BaCu$_2$GeS$_4$ [P3$_1$21] was studied in hybrid DFT (HSE06), where its HSE06 BTE lattice thermal conductivity κ$_L$ in the best-conducting direction at 300 K equals 1.59 W/(m·K).